Compound; Space group; System; Functional; Remark; Result; measured
MnSe; #194; -; r²SCAN; "not the ground state; doubtful: it relaxed to a cell whose proportions differ from the given one's by over 8%"; calculated energy gap 0.07 eV; MnSe (NaCl type, Fm-3m): band gap 2.5 eV
CuF₆Ge; #143; -; GGA-PBEsol; -; net magnetic moment μ 0.12 Bohr magnetons per atom; -
CaY3Al8; R3m; -; r²SCAN+rVV10; -; N(E) within ~0.4 eV of EF 0.498 states/eV per atom; -
Ni₇W₆; #166; -; PET-OMat-S (machine-learned potential); -; "Voigt–Reuss–Hill shear modulus 108.7 GPa; E_Hill 285.4 GPa; c11 408.5 GPa; c12 189.8 GPa; c13 163.6 GPa; c33 432.6 GPa"; -
Rb3KNa2Li2Te4; Fmm2; -; r²SCAN; -; calculated Eg (direct) 2.760 eV; -
Fe₆PdPt; #187; -; GGA-PBEsol; doubtful: it relaxed to a cell whose proportions differ from the given one's by over 8%; net magnetic moment μ 0.79 Bohr magnetons per atom; -
Au₂Cu₂Sn; #156; -; GGA-PBEsol; -; V/N 16.8 A^3/atom; -
HfRh₈Zn₃; #156; -; PET-MAD-S 1.6 (machine-learned potential); -; softest optical mode frequency at q = 0 (negative if unstable) -90.59 1/cm; -
YbRuIn2; Cmcm; -; r²SCAN; doubtful; E_f -0.35 eV per atom; -
Al₂Co₄TaW; #123; -; OFR2; doubtful; E_f -0.37 eV per atom; -
GaInNa₂Se₄; #82; -; PET-OMAD-S+D3(BJ) (machine-learned potential); doubtful: it relaxed to a cell whose proportions differ from the given one's by over 8%; "c11 72.21 GPa; c12 34.85 GPa; c13 15.90 GPa; c33 34.79 GPa; c44 15.76 GPa"; -
NaCl-type BrLi; -; -; DFT-LDA; -; static relative permittivity 11.4; static permittivity 13.25
Ca2CrO4; I4/mmm; spins alternating (001) planes; GGA-PBEsol; -; "unit-cell edge length a 3.662 Å; lattice constant c 11.92 Å; mass density 4.075 g/cc; mean NN distance 1.985 Å"; -
MgHg2Zn3Te6; Cm; -; HSE06@PBE; -; calculated Eg (direct) 1.234 eV; -
Se₄WZr; #10; -; rVV10; -; "N(E) within ~0.2 eV of EF 0.589 states/eV per atom; Voigt–Reuss–Hill shear modulus 26.47 GPa; E_Hill 65.41 GPa; ν_VRH 0.236"; -
BiCdI; #11; -; r²SCAN+D3(BJ); -; softest optical mode frequency at q = 0 (negative if unstable) 27.98 1/cm; -
MoO₆Sc₂; #121; -; HSE; doubtful: it includes the strain energy of another functional's geometry; E_f -2.92 eV per atom; -
Al₈AsSb₇; #42; -; RS-DDH; -; calculated energy gap 1.57 eV; -
BaBrLuTe₂; #123; -; DD-PBE0; -; calculated Eg (direct) 1.975 eV; -
Au₄Cu₃; #139; -; HSE; doubtful: it relaxed to a cell whose proportions differ from the given one's by over 8%; N(E) within ~0.2 eV of EF 0.222 states/eV per atom; -
In₂Pu; #65; +2.25% (100) biaxial strain; HSEsol; not the ground state; calculated energy gap 0.00 eV; -
InMg₂O₄; #139; -; r²SCAN; -; N(E) within ~0.2 eV of EF 0.846 states/eV per atom; -
Kr; P63/mmc; -; rVV10; -; V/N 42.3 A^3/atom; -
LaCoInGaBi; P-1; P-1 order; r²SCAN; -; "N(E) within ~0.4 eV of EF 0.512 states/eV per atom; energy relative to the ordered Pmmm structure 74.17 meV atom⁻¹"; -